First-principles data

At the PBEsol on r2SCAN geometries level, lithium diffusion via vacancies in tungsten carbide in P-6m2 (on W's site, paired with a vacancy of W, rich limits set by the pure elements or spontaneous vacancies, ignoring other compounds) (remark: the same calculation in r2SCAN missed its lab check; diffusion in real samples may be far faster) shows a W-rich activation energy for diffusion via equilibrium vacancies of 9.30 eV and a C-rich activation energy for diffusion via equilibrium vacancies of 8.81 eV.
At the PBEsol on r2SCAN geometries level, Cr migration by the vacancy mechanism in CuAl2 in I4/mcm (on Al's site, paired with a vacancy of Al, rich limits set by the pure elements or spontaneous vacancies, ignoring other compounds) (remark: the same calculation in r2SCAN missed its lab check; an upper bound; diffusion in real samples may be far faster) shows a Cu-rich activation energy for diffusion via equilibrium vacancies of 1.88 eV and an Al-rich activation energy for diffusion via equilibrium vacancies of 2.14 eV.
At the DFT (r2SCAN) level, vacancy-mediated tantalum self-diffusion in Ta<sub>4</sub>N<sub>3</sub> in I4/mmm (an ordered alloy, self-diffusion, rich limits set by the pure elements or spontaneous vacancies, ignoring other compounds) (remark: this method missed its lab check; diffusion in real samples may be far faster) shows a Ta-rich activation energy for diffusion via equilibrium vacancies of 3.95 eV and a N-rich activation energy for diffusion via equilibrium vacancies of 3.67 eV.
At the PBEsol on r2SCAN geometries level, Mo migration by the vacancy mechanism in NiAl in Pm-3m (on Ni's site, paired with a vacancy of Ni, rich limits set by the pure elements or spontaneous vacancies, ignoring other compounds) (remark: the same calculation in r2SCAN missed its lab check; an upper bound; diffusion in real samples may be far faster) shows a Ni-rich activation energy for diffusion via equilibrium vacancies of 3.68 eV and an Al-rich activation energy for diffusion via equilibrium vacancies of 2.56 eV.
According to RPBE on r2SCAN geometries, Zn migration by the vacancy mechanism in HfN in Fm-3m (on N's site, paired with a vacancy of N, rich limits set by the pure elements or spontaneous vacancies, ignoring other compounds) (remark: the same calculation in r2SCAN missed its lab check; diffusion in real samples may be far faster) has a Hf-rich activation energy for diffusion via equilibrium vacancies of 3.04 eV and a N-rich activation energy for diffusion via equilibrium vacancies of 3.81 eV.
According to optB86b-vdW on r2SCAN geometries, silicon diffusion via vacancies in dititanium nitride in P4<sub>2</sub>/mnm (on Ti's site, paired with a vacancy of Ti, rich limits set by the pure elements or spontaneous vacancies, ignoring other compounds) (remark: the same calculation in r2SCAN missed its lab check; diffusion in real samples may be far faster) has a Ti-rich activation energy for diffusion via equilibrium vacancies of 5.60 eV and a N-rich activation energy for diffusion via equilibrium vacancies of 3.43 eV.
At the RPBE on r2SCAN geometries level, silicon diffusion via vacancies in tantalum nitride in P-6m2 (on N's site, paired with a vacancy of N, rich limits set by the pure elements or spontaneous vacancies, ignoring other compounds) (remark: the same calculation in r2SCAN missed its lab check; may not be converged with the cell's size; diffusion in real samples may be far faster) shows a Ta-rich activation energy for diffusion via equilibrium vacancies of 5.93 eV and a N-rich activation energy for diffusion via equilibrium vacancies of 7.82 eV.
According to DFT (r2SCAN), sodium diffusion via vacancies in scandium trialuminide in Pm-3m (on Al's site, paired with a vacancy of Al, rich limits set by the pure elements or spontaneous vacancies, ignoring other compounds) (remark: this method missed its lab check; diffusion in real samples may be far faster) has an Al-rich activation energy for diffusion via equilibrium vacancies of 2.58 eV and a Sc-rich activation energy for diffusion via equilibrium vacancies of 1.93 eV.